Simulation summary

r2SCAN+SOC gives SrAg4Zn (space group P-6m2, hexagonal) a volume per atom of 21.1 A^3/atom. HSEsol+SOC predicts that a (10-10) film of Hf2AlB6 (about 9 Å thick ({11-20} on the underlying hexagonal axes), with Ti for the outermost Hf) has a WF of 4.74 eV. r²SCAN predicts that the SrInN(100) surface (space group P4/nmm, tetragonal) (5.8 Å thin film) has a specific surface energy of 0.95 J m-2. GGA-PBEsol predicts that a neutral Ir vacancy defect (Vac_Ir) in NaIrS2 (space group P-3m1, trigonal) (relative to the pure elements, supercell of 36 atoms) has an E_form of 2.34 eV. r²SCAN gives the Cs2SrSn2S4(110) surface (space group C2/m, monoclinic) (7.9 Å thin film) an ionisation energy of 4.23 eV. r²SCAN gives the Ti2PtNiAl2(11-20) surface (space group P-6m2, hexagonal) (4.3 Å thin film) a specific surface energy of 1.96 J m-2. GGA-PBEsol gives Fe4CoPdNi2 (space group I4mm, tetragonal) a volume per atom of 11.4 A^3/atom. r²SCAN predicts that Ta4Pt (space group I4/m) has a density of electronic states g(E) within roughly 0.4 eV on either side of the Fermi level of 0.708 states/eV per atom.